crystal  system  functional  remark  nuclear quadrupole coupling constant C_Q of ²H [MHz]  η (EFG)
amorphous Ga-Zn oxide (Ga:Zn = 1:5)  H atom (neighbours Zn at 1.77 Å (which has 2 O), Zn at 1.80 Å (3 O); nearest O at 2.60 and 2.70 Å) at an O vacancy with one H 2.3 Å away (charge -1; as H on metal; the missing O was bonded to 1 Ga and 3 Zn; the metals nearest to the vacant site are Zn at 1.3 Å, Ga at 1.5 Å, Zn at 2.0 Å, Zn at 2.4 Å and Zn at 3.5 Å)  HSE06 on r²SCAN geometries  such values missed their lab check, which had only other elements; a learned potential made the glass; metals trap two of the electrons, and in HSE06 such forms are almost never as stable as charge +1  -0.031  0.64
a-In–Ga–Zn–O with cation ratio In:Ga:Zn = 3:1:1  H atom (neighbours Ga at 1.63 Å (which has 3 O), In at 1.94 Å (3 O); nearest O at 2.64 and 2.77 Å) at an O vacancy holding two H (charge 0; as two H on metals; the missing O was bonded to 2 In and 1 Ga; nearest metals In at 1.8 Å, Ga at 2.0 Å, In at 2.9 Å, Zn at 3.1 Å and In at 3.3 Å)  HSE06 on r²SCAN geometries  such values missed their lab check, which had only other elements; a learned potential made the glass; includes a lasting rearrangement of the glass  0.079  0.20
amorphous In-Ga oxide (In:Ga = 1:5)  H atom (of a hydroxyl; nearest O at 0.970 and 2.09 Å; its O has Ga at 1.96 Å (which has 5 O), Ga at 2.20 Å (6 O), In at 2.34 Å (4 O)) at interstitial H (charge -1; as a hydroxyl; nearest metals Ga at 2.3 Å, Ga at 2.7 Å, Ga at 2.7 Å, Ga at 2.7 Å and In at 2.8 Å)  DFT (r2SCAN)  such values missed their lab check, which had only other elements; a learned potential made the glass; metals trap two of the electrons, and in HSE06 such forms are almost never as stable as charge +1; includes a lasting rearrangement of the glass  0.282  0.07
a-In-Zn-O (cation ratio In:Zn = 5:1)  H atom (neighbours In at 1.74 Å (which has 5 O), In at 1.83 Å (5 O); nearest O at 2.52 and 2.60 Å) at interstitial H (charge -1; as H on metal; nearest metals In at 1.7 Å, In at 1.8 Å, In at 2.7 Å, Zn at 3.4 Å and Zn at 3.6 Å)  DFT (r2SCAN)  such values missed their lab check, which had only other elements; a learned potential made the glass; usually not the lowest form at this charge  0.099  0.17
a-In–Ga–Zn–O with cation ratio In:Ga:Zn = 2:1:2  H atom (neighbours Zn at 1.65 Å (which has 3 O), Zn at 1.69 Å (3 O); nearest O at 2.43 and 2.76 Å) at an O vacancy holding one H (charge -1; as H on metal; the missing O was bonded to 2 In and 2 Zn; nearest metals In at 2.0 Å, Zn at 2.0 Å, In at 2.1 Å, Zn at 2.3 Å and Ga at 3.4 Å)  LAK on r²SCAN geometries  such values missed their lab check, which had only other elements; a learned potential made the glass; it may ionize in a larger cell; metals trap two of the electrons, and in HSE06 such forms are almost never as stable as charge +1  0.073  0.24
amorphous InGaZnO4 with a low mass density of 5.24 g cm⁻³  H atom (of a hydroxyl; nearest O at 0.968 and 2.32 Å; its O has Zn at 1.91 Å (which has 3 O), Zn at 1.95 Å (4 O)) at interstitial H (charge +1; as a hydroxyl; nearest metals Zn at 2.5 Å, Zn at 2.6 Å, Ga at 3.3 Å, Zn at 3.4 Å and In at 3.4 Å)  HSE06 on r²SCAN geometries  such values missed their lab check, which had only other elements; a learned potential made the glass; includes a lasting rearrangement of the glass  0.291  0.05
a-In-Zn-O (cation ratio In:Zn = 1:5)  H atom (of a hydroxyl; nearest O at 0.976 and 1.85 Å; its O has Zn at 1.96 Å (which has 4 O), Zn at 2.00 Å (4 O), Zn at 2.21 Å (5 O)) at interstitial H (charge -1; as a hydroxyl; nearest metals Zn at 2.3 Å, Zn at 2.5 Å, Zn at 2.5 Å, Zn at 2.5 Å and In at 2.8 Å)  DFT (r2SCAN)  such values missed their lab check, which had only other elements; a learned potential made the glass; it may ionize in a larger cell; metals trap two of the electrons, and in HSE06 such forms are almost never as stable as charge +1; includes a lasting rearrangement of the glass  0.258  0.05
amorphous In-Ga oxide (In:Ga = 2:1)  H atom (neighbours Ga at 1.66 Å (which has 3 O), In at 2.19 Å (5 O), In at 2.44 Å (5 O); nearest O at 2.66 and 2.84 Å) at an O vacancy holding two H (charge +2; as one H on metal and a hydroxyl; the missing O was bonded to 2 In and 2 Ga; nearest metals Ga at 1.9 Å, In at 2.2 Å, In at 2.3 Å, Ga at 3.3 Å and Ga at 3.5 Å)  LAK on r²SCAN geometries  such values missed their lab check, which had only other elements; a learned potential made the glass  0.057  0.49